Calculated properties

According to MACE-MPA-0 (machine-learned potential), a neutral Sr vacancy in SrTiO3 (P4mm) (40-atom cell, from the pure elements) has a formation energy of 7.7 eV.

According to DFT-PBE, a neutral copper-on-silver antisite (Cu_Ag) in AgCuO (Cmme) (24-atom cell, μi = μi(pure element)) has a formation energy of -0.3 eV.

At the DFT-PBEsol level, a neutral Al vacancy (5-fold site) in Al2O3 (R3m) (35-atom cell, O-rich) shows a formation energy of 3.9 eV.

According to DFT-PBE, a neutral vacant selenium site (Va_Se) (site 2 of 2) in Cd₄Mg₂S₃Se₃ (P3̄m1) (36-atom cell, μi = μi(pure element)) has a formation energy of 1.7 eV.

According to DFT-PBEsol, a neutral Zr vacancy in ZrN (P63/mmc) (36-atom cell, Zr-rich) has a formation energy of 4.7 eV.

According to SevenNet-l3i5 (machine-learned potential), a neutral As vacancy (site 2 of 3) in In4Al2As3Sb3 (P1) (24-atom cell, from the pure elements) has a formation energy of 2.3 eV.

At the rev-vdW-DF2 level, a neutral molybdenum-on-selenium antisite (Mo_Se) (next to 2 Mo and 1 Ti) in TiMo₃S₄Se₄ (Pmm2) (24-atom cell, μi = μi(pure element)) shows a formation energy of 3.1 eV.

At the DFT-PBEsol level, a neutral vacant tellurium site (Va_Te) (next to 2 Hf and 1 Ti) in a sheet of ordered Hf₀.₅Ti₀.₅Te₂ (36-atom cell, μi = μi(pure element)) shows a formation energy of 2.1 eV.

At the AM05 level, neutral fluorine at an interstitial site (Fᵢ) in α-Mg₃Sb₂ (30-atom supercell, Mg-rich conditions) (remark: doubtful: it includes the strain energy of another functional's geometry) shows a formation energy of -3.5 eV.

According to DFT-PBEsol, a neutral vacant oxygen site (Va_O) in anatase-type ZrO₂ (30-atom supercell, Zr-rich conditions) has a formation energy of 1.2 eV.

At the DFT-PBE level, a neutral Ca-on-Cu antisite in CaCuO2 (P4/mmm) (32-atom cell, from the pure elements) shows a formation energy of -2.8 eV.

According to TPSS, a neutral vacant titanium site (Va_Ti) in TiZrCN (R3m) (28-atom cell, μi = μi(pure element)) (remark: doubtful: it includes the strain energy of another functional's geometry) has a formation energy of 6.1 eV.

At the PET-OMAD-S (machine-learned potential) level, a neutral vacant tellurium site (Va_Te) (next to 1 Ag and 3 In) in AgInTe₂ (R3m) (28-atom cell, μi = μi(pure element)) shows a formation energy of 2.1 eV.

According to DFT-PBEsol, a neutral vacant gold site (Va_Au) (next to 7 In and 1 Sn) in Au₂In₃Sn (R3m) (24-atom cell, μi = μi(pure element)) has a formation energy of 1.1 eV.

At the DFT-PBE level, a neutral vacant cesium site (Va_Cs) in CsTeSeO₆ (Imma) (36-atom cell, μi = μi(pure element)) shows a formation energy of 4.5 eV.

At the PET-OMat-S+D3(BJ) (machine-learned potential) level, a neutral vacant tellurium site (Va_Te) in ordered MoSe₁.₅Te₀.₅ (P3m1) (24-atom cell, μi = μi(pure element)) shows a formation energy of 2.5 eV.